DFT results

With PBE+D3(BJ), we obtain for ordered Ti<sub>0.5</sub>Zr<sub>0.5</sub>Ta<sub>0.5</sub>Nb<sub>0.5</sub>S<sub>4</sub> in P2/m (on the lattice of HfZrTaNbS8) a mean distance to the nearest neighbour of 2.470 Å and a mean distance from the Ti site to its 6 nearest neighbours of 2.453 Å.
With PBE, we obtain for FInLuP in R3m (on the lattice of LuAgPF) a mean distance to the nearest neighbour of 2.505 Å and a mean distance from the In site to its 4 nearest neighbours of 2.679 Å.
With PBE+D3(BJ), we obtain for I<sub>2</sub>MgO<sub>6</sub> in P3 (+1.6% biaxial strain in the (0001) plane, other dimensions held) a mean distance to the nearest neighbour of 1.869 Å, a shortest distance from O to its first shell of neighbours of 1.836 Å and a longest distance from O to its first shell of neighbours of 2.097 Å.
Calculations on Co3O4 in Fd-3m (+2.4% biaxial strain in the (111) plane, other dimensions held) with PBEsol yield a mean distance to the nearest neighbour of 1.924 Å, a shortest distance from O to its first shell of neighbours of 1.923 Å and a longest distance from O to its first shell of neighbours of 1.940 Å.
Calculations on Ti3C2Si in P63/mmc (+2.4% biaxial strain in the (0001) plane, other dimensions held) with PBEsol yield a mean distance to the nearest neighbour of 2.222 Å, a shortest distance from Ti to its first shell of neighbours of 2.102 Å and a longest distance from Ti to its first shell of neighbours of 2.202 Å.
With rev-vdW-DF2, we obtain for ordered MoSe<sub>0.25</sub>Te<sub>1.75</sub> in Pm (-2.4% biaxial strain in the (001) plane, other dimensions held) a mean distance to the nearest neighbour of 2.669 Å, a shortest distance from Se to its first shell of neighbours of 2.540 Å and a longest distance from Se to its first shell of neighbours of 2.549 Å.
Calculations on ordered SnW<sub>0.5</sub>Mo<sub>0.5</sub>S<sub>4</sub> in Pmm2 (+3% uniaxial strain along [100], other dimensions held) with PBE+D3(BJ) (remark: doubtful: a control may not isolate what it is meant to, or may not be quite as described) yield a mean distance to the nearest neighbour of 2.440 Å, a shortest distance from Mo to its first shell of neighbours of 2.352 Å and a longest distance from Mo to its first shell of neighbours of 2.450 Å.
Calculations on GeO<sub>6</sub>Si<sub>2</sub> in C2 (+1.5% biaxial strain in the (001) plane, other dimensions held) with PBE yield a mean distance to the nearest neighbour of 1.646 Å, a shortest distance from Si to its first shell of neighbours of 1.628 Å and a longest distance from Si to its first shell of neighbours of 1.637 Å.
With PBE, we obtain for Ag<sub>8</sub>KY in C2/m (-4.5% biaxial strain in the (001) plane, other dimensions held) a mean distance to the nearest neighbour of 2.775 Å, a shortest distance from Y to its first shell of neighbours of 2.999 Å and a longest distance from Y to its first shell of neighbours of 3.821 Å.
With r2SCAN, we obtain for ordered PbSnTe<sub>0.5</sub>S<sub>0.5</sub>Se in P4/mmm (+1.5% biaxial strain in the (100) plane, other dimensions held) a mean distance to the nearest neighbour of 2.991 Å, a shortest distance from Pb to its first shell of neighbours of 2.858 Å and a longest distance from Pb to its first shell of neighbours of 3.363 Å.
Calculations on CdHgO<sub>7</sub>V<sub>2</sub> in C2 with LDA (remark: doubtful) yield a mean distance to the nearest neighbour of 1.777 Å, a lattice constant a of 6.993 Å, a lattice constant b of 8.830 Å, a lattice constant c of 4.964 Å and a β of the conventional cell of 103.0 °.
Calculations on rhombohedral Cl<sub>3</sub>Cr (-2.25% uniaxial strain along [11-20], other dimensions held) with r2SCAN+rVV10 yield a mean distance to the nearest neighbour of 2.334 Å, a shortest distance from Cl to its first shell of neighbours of 2.332 Å and a longest distance from Cl to its first shell of neighbours of 2.343 Å.
With LDA, we obtain for O<sub>3</sub>ScTi in R3c (on the lattice of TiInO3) a mean distance to the nearest neighbour of 2.027 Å and a mean distance from the Sc site to its 6 nearest neighbours of 2.157 Å.
Calculations on Pb2HfTiO6 in P4mm (+1.6% biaxial strain in the (110) plane, other dimensions held) with PBEsol yield a mean distance to the nearest neighbour of 2.049 Å, a shortest distance from Pb to its first shell of neighbours of 2.527 Å and a longest distance from Pb to its first shell of neighbours of 2.898 Å.
Calculations on ordered AlTe<sub>0.5</sub>Se<sub>0.5</sub> in P-6m2 (+4.5% shear strain between [11-20] and [0001]) with PBE+D3(BJ) yield a mean distance to the nearest neighbour of 2.545 Å, a shortest distance from Se to its first shell of neighbours of 2.501 Å and a longest distance from Se to its first shell of neighbours of 2.504 Å.
With PBEsol, we obtain for CuInO<sub>8</sub>W<sub>2</sub> in C2/c (+6.75% shear strain between [001] and [010]) a mean distance to the nearest neighbour of 1.897 Å, a shortest distance from O to its first shell of neighbours of 1.813 Å and a longest distance from O to its first shell of neighbours of 2.293 Å.
Calculations on Pt2ZnCoO4 in P2/m (-3% biaxial strain in the (100) plane, other dimensions held) with PBEsol yield a mean distance to the nearest neighbour of 1.877 Å, a shortest distance from Co to its first shell of neighbours of 1.832 Å and a longest distance from Co to its first shell of neighbours of 1.852 Å.
With PBEsol, we obtain for ordered AlSb<sub>0.5</sub>As<sub>0.5</sub> in P-4m2 (on the lattice of Ga2SbAs) a mean distance to the nearest neighbour of 2.520 Å and a mean distance from the Al site to its 4 nearest neighbours of 2.553 Å.
Calculations on HfS<sub>2</sub>Te<sub>2</sub>W in P-6m2 (+1% biaxial strain in the (0001) plane, other dimensions held) with rev-vdW-DF2 yield a mean distance to the nearest neighbour of 2.660 Å, a shortest distance from Hf to its first shell of neighbours of 2.577 Å and a longest distance from Hf to its first shell of neighbours of 2.577 Å.
With PBE+D3(BJ), we obtain for Sn2SSe3 in P-6m2 (on the lattice of W2SSe3) a mean distance to the nearest neighbour of 2.690 Å and a mean distance from the Sn site to its 6 nearest neighbours of 2.807 Å.
With PBE, we obtain for CrMo<sub>2</sub>N<sub>4</sub>W in P3m1 (-1.5% biaxial strain in the (0001) plane, other dimensions held) (remark: doubtful) a mean distance to the nearest neighbour of 2.106 Å, a shortest distance from Mo to its first shell of neighbours of 2.131 Å and a longest distance from Mo to its first shell of neighbours of 2.220 Å.
Calculations on a 2D sheet of ClFe<sub>2</sub>P (on the lattice of Fe2AsCl) with PBEsol yield a mean distance to the nearest neighbour of 2.295 Å, a height between the outermost atoms of 3.172 Å and a mean distance from the P site to its 4 nearest neighbours of 2.267 Å.
Calculations on Ge2CO2 in I-4m2 (-3% biaxial strain in the (001) plane, other dimensions held) with PBE+D3(BJ) yield a mean distance to the nearest neighbour of 1.824 Å, a shortest distance from O to its first shell of neighbours of 1.801 Å and a longest distance from O to its first shell of neighbours of 1.801 Å.
With PBEsol, we obtain for Fe<sub>2</sub>Pd<sub>3</sub>Pt<sub>3</sub> in P4mm (+2.4% biaxial strain in the (001) plane, other dimensions held) a mean distance to the nearest neighbour of 2.741 Å, a shortest distance from Pd to its first shell of neighbours of 2.741 Å and a longest distance from Pd to its first shell of neighbours of 2.780 Å.
Calculations on RhGe in Pm-3m (+6.75% shear strain between [110] and [001]) with PBE yield a mean distance to the nearest neighbour of 2.585 Å, a shortest distance from Rh to its first shell of neighbours of 2.585 Å and a longest distance from Rh to its first shell of neighbours of 2.755 Å.
Calculations on GaN<sub>3</sub>ScY in P3m1 (on the lattice of YScInN3) with r2SCAN yield a mean distance to the nearest neighbour of 2.318 Å and a mean distance from the Ga site to its 6 nearest neighbours of 2.283 Å.
Calculations on GaLiS<sub>2</sub> in P-3m1 (+3% biaxial strain in the (0001) plane, other dimensions held) with PBEsol yield a mean distance to the nearest neighbour of 2.537 Å, a shortest distance from S to its first shell of neighbours of 2.494 Å and a longest distance from S to its first shell of neighbours of 2.664 Å.
With LDA, we obtain for MgO<sub>6</sub>PtSr<sub>3</sub> in R-3c (+1.6% uniaxial strain along [1-100], other dimensions held) a mean distance to the nearest neighbour of 2.142 Å, a shortest distance from Mg to its first shell of neighbours of 2.142 Å and a longest distance from Mg to its first shell of neighbours of 2.155 Å.
Calculations on Ge3Si7 in Imm2 (+3% biaxial strain in the (001) plane, other dimensions held) with r2SCAN yield a mean distance to the nearest neighbour of 2.411 Å, a shortest distance from Ge to its first shell of neighbours of 2.443 Å and a longest distance from Ge to its first shell of neighbours of 2.456 Å.
With PBE+D3(BJ), we obtain for Bi<sub>3</sub>SbSe<sub>3</sub>Te<sub>3</sub> in R3m (+1.5% shear strain between [11-20] and [1-100]) a mean distance to the nearest neighbour of 2.976 Å, a shortest distance from Bi to its first shell of neighbours of 2.884 Å and a longest distance from Bi to its first shell of neighbours of 3.205 Å.
With r2SCAN, we obtain for AgTa<sub>3</sub> in P2/m (on the lattice of Mo3Ag) a mean distance to the nearest neighbour of 2.657 Å and a mean distance from the Ta site to its first shell of neighbours of 2.907 Å.
With PBEsol, we obtain for BTa in Fm-3m (on the lattice of TaC) a mean distance to the nearest neighbour of 2.220 Å and a mean distance from the B site to its 6 nearest neighbours of 2.220 Å.